First-principles data

A two-dimensional crystal of SnCuO₂ (space group No. 99) (layer count 1) was studied in PBE+D3 (remark: doubtful), where its density of states within about 0.2 eV of the Fermi level equals 0.231 states/eV per atom.

A (101̄0)-oriented film of Pt₂Al₃ (about 11 Å thick, with silicon in place of the outermost aluminum) was studied in PBEsol, where its density of states within about 0.2 eV of the Fermi level equals 0.324 states/eV per atom.

A sheet of MoReS4 (space group Pm) (1 layer) was studied in LDA, where its density of states within about 0.2 eV of the Fermi level equals 0.507 states/eV per atom.

The (112̄0) surface plane of ordered W₀.₅Mo₀.₅N (space group No. 156) (7.3 Å slab) was studied in r²SCAN+rVV10, where its density of states within about 0.2 eV of the Fermi level equals 0.423 states/eV per atom.

The (111) surface of fluorite-type CoSi2 (space group Fm-3m) (18.4 Å film) was studied in LDA, where its density of states within about 0.2 eV of the Fermi level equals 0.474 states/eV per atom.

Within PBE, the (1 0 0) surface plane of VReSi₄ (space group No. 12) (11.6 Å slab) is found to have a density of states within about 0.2 eV of the Fermi level of 0.559 states/eV per atom.

C11b tungsten disilicide was studied in r2SCAN (remark: doubtful), where its density of states within about 0.2 eV of the Fermi level equals 0.070 states/eV per atom.

Within PBE+rVV10L, Nb₂VCN₂ (space group No. 139) is found to have a density of states within about 0.2 eV of the Fermi level of 0.572 states/eV per atom.